Relaxed structures from a DFT study of one triplet O2 molecule in amorphous Ga2O3

They can include metastable forms, forms that only their symmetry keeps from distorting, and reference structures, such as a clean host or a free molecule. Many lattices were held, and may come from another functional. Learned potentials proposed many of the starting structures, and made any amorphous part.

A cell of the film with one added O2 (42 Ga and 65 O atoms, net moment 2 μB), relaxed in r2SCAN+rVV10:
107
Lattice="10.8841 0.0371 -0.0836 0.0385 10.5013 -0.0126 -0.0799 -0.0118 10.5327" pbc="T T T"
O 5.507 2.465 0.016
O 9.586 5.062 0.041
O 3.315 4.281 0.096
O 6.482 5.357 0.225
O 1.935 6.925 0.161
O 8.667 9.361 0.24
Ga 5.793 0.491 0.288
Ga 6.017 7.231 0.764
O 2.186 1.999 0.977
O 5.736 9.278 1.103
Ga 6.183 3.796 1.17
O 0.655 10.377 1.234
Ga 10.392 8.948 1.269
Ga 8.671 1.714 1.454
Ga 3.163 7.329 1.464
O 7.182 0.738 1.638
O 7.964 3.442 1.571
O 0.706 4.863 1.624
Ga 2.487 4.136 1.751
Ga 9.732 4.247 1.753
O 7.65 7.415 1.755
Ga 2.408 0.419 1.987
Ga 7.525 9.37 1.975
O 10.247 2.436 2.183
O 3.006 9.07 2.172
O 4.774 3.942 2.352
O 4.947 7.211 2.486
O 0.688 7.899 2.539
O 4.214 0.773 2.574
O 2.802 5.849 2.66
O 9.256 9.429 2.731
Ga 4.78 9.356 2.791
O 9.649 5.598 3.075
Ga 0.671 6.138 3.083
Ga 8.022 6.505 3.296
O 2.569 3.219 3.386
Ga 4.727 5.598 3.394
Ga 4.303 2.411 3.474
O 6.686 5.229 3.577
O 6.409 9.362 3.628
O 1.505 0.425 3.667
Ga 0.267 1.835 3.83
Ga 1.596 9.014 3.877
O 6.176 2.325 4.045
Ga 9.532 9.604 4.532
O 9.858 0.937 4.646
O 0.48 3.468 4.679
Ga 6.997 3.823 4.772
O 3.167 8.649 4.755
Ga 2.231 4.326 4.933
O 1.246 5.981 4.863
O 8.021 7.449 4.879
O 0.135 8.588 5.042
O 4.122 4.972 5.061
O 8.653 3.184 5.159
O 3.996 1.905 5.287
Ga 5.685 1.156 5.446
Ga 6.781 8.815 5.41
Ga 10.07 4.202 5.685
O 8.175 10.02 5.696
Ga 8.625 1.374 6.019
O 5.418 9.959 5.97
O 9.679 5.958 6.07
Ga 0.29 7.046 6.101
O 6.695 4.856 6.338
Ga 3.712 9.344 6.309
O 0.821 1.316 6.568
O 6.886 1.852 6.621
Ga 7.838 6.384 6.568
O 0.577 0.127 6.706
O 2.399 3.799 6.698
Ga 4.858 4.77 6.795
O 6.349 7.575 6.81
Ga 3.341 2.185 7.018
O 3.115 0.355 7.197
O 10.448 3.644 7.379
O 1.063 7.741 7.556
O 4.874 3.113 7.744
O 9.202 1.224 7.776
O 4.355 5.909 8.135
O 3.838 8.636 8.067
O 9.269 9.077 8.249
Ga 1.249 3.622 8.282
Ga 6.408 2.275 8.393
O 8.382 6.303 8.415
Ga 5.291 7.543 8.383
O 2.496 2.272 8.723
Ga 9.526 2.751 8.757
Ga 0.19 8.695 8.775
O 1.341 5.323 8.912
Ga 2.998 10.134 8.878
O 7.784 3.403 8.96
Ga 8.5 0.081 9.152
O 6.688 0.573 9.175
O 1.171 10.198 9.269
Ga 8.479 7.886 9.488
Ga 3.073 5.872 9.567
O 6.62 7.853 9.612
Ga 7.873 5.086 9.689
O 0.232 2.878 9.773
O 3.895 0.446 10.218
Ga 3.522 2.411 10.24
O 10.343 7.664 10.211
O 9.358 1.312 10.321
Ga 0.315 5.879 10.392
Ga 0.517 1.208 10.5
O 4.258 7.11 10.465

A cell of the film with one added O2 (42 Ga and 65 O atoms, net moment 2 μB), relaxed in r2SCAN+rVV10:
107
Lattice="10.8841 0.0371 -0.0836 0.0385 10.5013 -0.0126 -0.0799 -0.0118 10.5327" pbc="T T T"
O 3.312 4.263 0.08
O 9.557 5.077 0.103
O 1.945 6.832 0.192
Ga 5.727 0.418 0.303
O 6.466 5.351 0.276
O 8.668 9.338 0.276
Ga 6.014 7.24 0.8
O 2.159 2.017 0.925
Ga 6.17 3.742 1.143
O 5.677 9.251 1.189
O 0.659 10.358 1.168
Ga 10.343 8.982 1.273
Ga 3.199 7.283 1.435
Ga 8.641 1.667 1.513
O 7.942 3.407 1.575
O 0.678 4.825 1.644
O 7.119 0.725 1.654
Ga 2.445 4.063 1.732
Ga 9.701 4.226 1.802
O 7.649 7.465 1.848
Ga 2.394 0.414 1.887
O 2.958 9.037 2.071
Ga 7.463 9.386 2.1
O 10.189 2.412 2.275
O 4.758 3.845 2.319
O 4.911 7.093 2.409
O 4.194 0.778 2.496
O 0.6 7.899 2.545
O 2.791 5.777 2.675
O 9.257 9.646 2.767
Ga 4.656 9.399 2.914
O 9.633 5.591 3.12
Ga 0.665 6.125 3.079
Ga 4.733 5.48 3.345
O 2.529 3.134 3.376
Ga 8.01 6.508 3.358
Ga 4.286 2.362 3.501
O 1.482 0.454 3.553
O 6.684 5.206 3.566
O 6.318 9.335 3.713
Ga 1.592 9.07 3.777
Ga 0.335 1.889 3.866
O 6.176 2.327 4.073
O 3.302 9.078 4.527
O 0.463 3.584 4.621
Ga 9.666 9.76 4.563
Ga 7.003 3.829 4.785
Ga 2.23 4.322 4.893
O 1.319 6.051 4.854
O 7.987 7.448 4.942
O 10.206 0.986 5.006
O 4.178 4.651 4.999
O 8.669 3.171 5.111
O 4.862 7.088 5.146
O 0.222 8.655 5.055
O 4.008 1.752 5.285
Ga 5.78 1.205 5.511
Ga 6.826 8.871 5.498
O 8.187 10.157 5.575
Ga 10.056 4.229 5.675
O 3.831 7.077 5.829
Ga 8.722 1.434 6.105
O 9.708 5.982 6.096
Ga 0.317 7.075 6.086
O 5.487 10.044 6.138
Ga 3.723 9.538 6.237
O 6.69 4.888 6.34
Ga 7.845 6.411 6.63
O 6.962 1.927 6.692
O 2.337 3.753 6.657
Ga 4.865 4.671 6.804
Ga 3.246 2.132 6.95
O 6.485 7.698 6.988
O 2.703 0.342 7.057
O 10.41 3.552 7.333
O 1.068 7.756 7.559
O 4.824 3.013 7.715
O 9.243 1.175 7.857
O 3.859 8.753 7.992
O 4.368 5.878 8.106
O 9.198 9.053 8.237
Ga 1.199 3.603 8.255
Ga 6.368 2.24 8.47
O 8.41 6.257 8.456
Ga 5.243 7.583 8.459
O 2.448 2.249 8.687
Ga 0.127 8.708 8.731
Ga 9.483 2.746 8.783
Ga 2.871 10.165 8.789
O 1.312 5.306 8.888
O 7.749 3.396 9.002
Ga 8.479 0.054 9.207
O 6.666 0.518 9.208
O 1.059 10.24 9.196
Ga 3.062 5.833 9.543
Ga 8.476 7.86 9.504
Ga 7.853 5.078 9.739
O 6.632 7.832 9.675
O 0.189 2.905 9.781
O 3.843 0.431 10.133
Ga 3.5 2.403 10.185
O 10.354 7.663 10.184
O 9.327 1.309 10.375
Ga 0.289 5.864 10.389
O 4.263 7.14 10.352
Ga 0.462 1.206 10.457
O 5.416 2.425 10.477

A cell of the film with one added O2 (42 Ga and 65 O atoms, net moment 2 μB), relaxed in r2SCAN+rVV10:
107
Lattice="10.8841 0.0371 -0.0836 0.0385 10.5013 -0.0126 -0.0799 -0.0118 10.5327" pbc="T T T"
O 3.269 4.267 0.148
O 1.833 6.671 0.071
O 5.425 2.504 0.291
O 6.62 5.444 0.343
O 4.272 6.825 0.301
O 8.565 9.443 0.276
Ga 5.618 0.596 0.537
Ga 0.347 1.64 0.504
Ga 5.986 7.3 0.868
O 0.81 10.355 0.869
O 2.13 2.171 1.123
Ga 10.466 9.023 1.213
O 5.741 9.298 1.221
Ga 6.216 3.9 1.268
Ga 2.867 7.264 1.463
Ga 8.594 1.835 1.566
O 8.084 3.597 1.57
Ga 9.834 4.431 1.625
Ga 2.58 0.365 1.662
O 7.175 0.797 1.735
O 7.674 7.546 1.83
Ga 2.518 4.138 1.852
O 0.76 4.738 1.902
O 3.035 9.012 2.049
Ga 7.567 9.467 2.037
O 10.352 2.318 2.116
O 4.329 0.778 2.387
O 4.783 4.072 2.415
O 0.767 7.903 2.52
O 9.408 9.618 2.713
O 2.843 5.897 2.753
O 5.171 7.295 2.782
O 9.654 5.699 3.025
Ga 4.747 9.201 2.964
Ga 0.669 6.128 3.152
Ga 8.018 6.533 3.323
O 1.575 0.409 3.376
Ga 4.388 2.366 3.406
O 2.698 3.193 3.494
Ga 4.805 5.652 3.512
O 6.767 5.209 3.677
Ga 0.5 1.865 3.819
O 6.269 2.341 3.822
Ga 1.775 9.079 3.777
O 6.386 9.708 3.824
O 3.48 8.989 4.527
Ga 9.834 9.691 4.513
O 0.557 3.559 4.561
Ga 7.069 3.698 4.799
O 1.342 6.016 4.937
O 8.205 7.535 4.856
Ga 5.968 0.867 5.049
O 10.371 0.941 4.965
O 8.79 3.085 4.951
Ga 2.322 4.343 4.963
O 4.211 1.572 5.135
O 0.41 8.625 5.128
O 4.189 4.986 5.184
Ga 6.992 8.842 5.507
O 8.379 10.11 5.542
Ga 10.136 4.115 5.614
Ga 8.817 1.398 6.002
O 9.735 5.85 6.033
Ga 0.322 7.009 6.124
O 6.963 1.911 6.281
Ga 3.947 9.358 6.27
O 5.691 9.98 6.278
O 6.845 4.763 6.369
O 2.42 3.466 6.575
Ga 7.976 6.305 6.557
O 6.557 7.484 6.747
Ga 3.558 2.015 6.817
Ga 5.017 4.693 6.856
O 3.068 0.242 7.17
O 10.504 3.428 7.272
O 3.828 7.936 7.341
O 4.971 2.973 7.651
O 8.885 1.316 7.857
O 0.39 7.442 7.877
Ga 6.607 2.175 8.112
Ga 1.308 3.484 8.175
Ga 5.359 7.425 8.158
O 8.88 9.211 8.222
O 4.652 5.661 8.374
O 8.417 6.372 8.449
Ga 10.717 9.049 8.511
O 1.545 5.247 8.582
O 0.569 0.106 8.71
O 2.611 2.214 8.707
Ga 9.54 2.766 8.779
Ga 2.357 0.314 8.867
O 7.784 3.468 8.904
Ga 8.311 0.181 9.324
O 6.518 0.696 9.29
Ga 8.308 7.976 9.505
O 2.555 8.831 9.525
Ga 3.147 5.742 9.579
Ga 0.243 6.21 9.633
O 6.442 7.843 9.607
O 3.799 8.723 9.647
Ga 7.915 5.114 9.703
O 0.257 2.95 9.751
O 10.287 7.909 10.136
Ga 3.516 2.486 10.332
O 3.582 0.529 10.37
O 9.239 1.47 10.403
O 9.673 5.181 10.41

A cell of the film with one added O2 (42 Ga and 65 O atoms, net moment 2 μB), relaxed in r2SCAN+rVV10:
107
Lattice="10.8841 0.0371 -0.0836 0.0385 10.5013 -0.0126 -0.0799 -0.0118 10.5327" pbc="T T T"
O 9.4 1.41 -0.048
O 5.376 2.436 0.126
O 3.304 4.286 0.089
O 9.539 5.059 0.075
O 1.906 6.862 0.131
O 6.463 5.335 0.248
O 8.691 9.356 0.285
Ga 0.376 1.589 0.512
Ga 5.637 0.547 0.627
Ga 6.004 7.238 0.76
O 2.176 2.138 1.097
O 0.74 10.389 1.143
Ga 6.156 3.796 1.203
Ga 10.433 8.978 1.208
O 5.727 9.239 1.157
Ga 3.155 7.271 1.397
Ga 8.573 1.691 1.596
O 0.686 4.818 1.624
Ga 2.565 0.324 1.697
O 7.94 3.433 1.692
Ga 2.486 4.099 1.775
Ga 9.71 4.255 1.778
O 7.676 7.395 1.757
O 7.13 0.708 1.892
Ga 7.542 9.331 2.027
O 3.022 9.003 2.091
O 10.313 2.36 2.179
O 4.331 0.754 2.449
O 4.763 3.924 2.396
O 4.929 7.135 2.449
O 0.669 7.893 2.481
O 2.785 5.827 2.64
O 9.325 9.569 2.723
Ga 4.737 9.154 2.935
Ga 0.681 6.13 3.038
O 9.646 5.595 3.093
Ga 8.028 6.524 3.331
Ga 4.717 5.564 3.419
O 1.645 0.418 3.506
Ga 4.298 2.343 3.48
O 2.592 3.204 3.452
O 6.689 5.249 3.613
O 6.432 9.143 3.622
Ga 1.643 9.033 3.751
Ga 0.452 1.798 3.889
O 6.179 2.338 4.086
Ga 9.659 9.691 4.527
O 0.48 3.489 4.638
O 3.293 8.685 4.567
Ga 7.033 3.826 4.769
O 1.265 5.992 4.813
Ga 2.23 4.345 4.95
O 8.089 7.446 4.936
O 10.212 0.921 4.955
O 0.228 8.603 5.003
O 8.652 3.073 5.148
O 4.107 4.989 5.095
O 4.04 1.84 5.299
Ga 6.82 8.809 5.425
Ga 5.767 1.177 5.494
O 8.181 10.108 5.551
Ga 10.065 4.112 5.687
O 5.359 9.946 5.777
Ga 0.229 6.999 6.005
Ga 8.735 1.343 6.133
O 9.659 5.856 6.053
Ga 3.633 9.391 6.209
O 6.707 4.822 6.351
Ga 7.831 6.366 6.583
O 2.361 3.717 6.684
O 6.947 1.742 6.755
Ga 4.868 4.723 6.808
O 6.34 7.586 6.821
O 2.67 0.294 6.989
Ga 3.276 2.095 6.968
O 10.456 3.486 7.354
O 0.934 7.575 7.521
O 4.852 3.072 7.738
O 9.262 1.172 7.901
O 3.716 8.644 7.958
O 4.986 0.459 8.14
O 4.325 5.891 8.106
O 9.127 9.072 8.24
O 5.802 9.997 8.244
Ga 1.233 3.551 8.275
O 8.383 6.283 8.412
Ga 5.195 7.556 8.374
Ga 6.395 2.265 8.485
Ga 0.079 8.643 8.645
O 2.476 2.173 8.701
Ga 9.523 2.74 8.82
Ga 2.744 10.155 8.791
O 1.316 5.261 8.879
O 7.78 3.421 8.971
O 0.994 10.08 9.167
Ga 8.572 0.089 9.301
Ga 3.036 5.835 9.528
Ga 8.44 7.872 9.498
O 6.876 0.799 9.625
O 6.588 7.803 9.602
Ga 7.845 5.098 9.695
O 0.211 2.966 9.845
Ga 3.43 2.417 10.238
O 10.299 7.631 10.17
Ga 0.274 5.851 10.344
O 3.613 0.356 10.363
O 4.246 7.107 10.401
